Ra3Ru2O9 [R-3c] by r2SCAN -> average volume per atom 15.3 Å³ per atom
Nb3C [Pmmn, no. 59] by r2SCAN -> average volume per atom 15.3 Å³ per atom
FeCu4Ge2S7 [C2, no. 5] by r2SCAN -> average volume per atom 18.3 Å³ per atom
Al2Mg3N4 [C2/c, no. 15] by r2SCANh -> average volume per atom 10.7 Å³ per atom